Computed values

| Formula | Space group | Case | Theory | Remark | Result |
|---|---|---|---|---|---|
| Ta (tantalum) | P4₂/mnm | Ag interstitial migration | r²SCAN | - | net atomic charge of Ag from Bader analysis, lowest-energy state -1.14 e; Ag magnetic moment in the lowest-energy configuration 0 μB; relaxation volume in the lowest-energy state 22.3 Å³; minimum Ag-Ta distance in the ground state 2.43 Å |
| wurtzite AlN with 8.33% Mg and 8.33% Si on the cation sublattice | - | (0001) film at +3% biaxial strain, one quasi-random Al40Mg4Si4N48 cell, lowest unconstrained path found for polarization reversal in 48 formula units | r2SCAN+rVV10 | - | average volume per cation in the transition-state structure 21.87 Å³; transition-state c/a ratio 1.538; theoretical energy gap (at the transition state) 3.46 eV |
| pristine (101) facet of anatase TiO₂ | - | F atom (in C4F6; bonded to C, and to Ti of the surface; F-C 1.32 Å, F-surface Ti 2.55 Å) of reacted hexafluorobutadiene (rearranged), coverage 0.86 per nm² | PBEsol ΔSCF on r2SCAN+rVV10 geometries | its lab check passed, but had no case like this; other products may be lower | F 1s core ionization energy (relative to the vacuum level of the surface with no adsorbate, calibrated using one experimental peak) 694.23 eV |
| Sc-substituted Pbca Hf₀.₇₅Zr₀.₂₅O₂ (antipolar orthorhombic), Sc/(all cations) = 12.5%, compensating O vacancy site fraction = 3.12% | - | stress-free, one quasi-random Hf21Zr7Sc4O62 cell | GGA-PBEsol | not checked against measurements | energy relative to the polar orthorhombic Pca2_1 phase -4.6 meV per formula unit |
| CH₃CH₂I* dissociation to CH₃CHI* + H* on F/Rh(111) with 9.9 F atoms/nm² | - | 1.01 nm² cell | harmonic transition-state theory on r2SCAN+rVV10//rev-vdW-DF2 | the same calculation in rev-vdW-DF2 missed its lab check on clean surfaces' barriers; the slab's lower magnetic state isn't used | log10 kf(200 °C) in s⁻¹ 5.3; log10 kf(300 °C) in s⁻¹ 6.5; log10 kf(400 °C) in s⁻¹ 7.4 |
| (111)-oriented germanium in which every top surface atom carries one H atom | - | etch step (*Ge)GeHF2 → *GeF + GeHF(g) (GeHF leaving), 1.25 nm² cell | HSE06-D3(BJ)//r2SCAN+rVV10 with a ωB97M-V cluster correction | r2SCAN+rVV10 missed its lab check on desorption | reaction energy to separated products 1.83 eV |
| Si(001)-2x1 with a chemisorbed H layer | - | band of the Si-H stretch of SiH bonded to three Si (one mode per cell) at the reacting site after the step BH3(g) + H* → BH2* + H2(g) (at a surface Ge atom next to Si), 2.4 nm² cell | rev-vdW-DF2 | not checked against measurements; the product may have lower forms | out-of-plane IR intensity per cell 11 km/mol |
| AlN(10-10) surface with each top-layer Al capped by one NH₂ and each top-layer N by one H | - | band of the bend of NH bonded to Al and Hf (mixed with the Al-N stretch of NH2 bonded to Al; the lower in wavenumber of 2 such; one mode per cell) at the reacting site after the step N-H* + HfCl4 → N-HfCl3* + HCl, 0.9 nm² cell | r2SCAN+rVV10 | noisy force constants; the product may have lower forms | wave number (harmonic) 754 cm⁻¹ |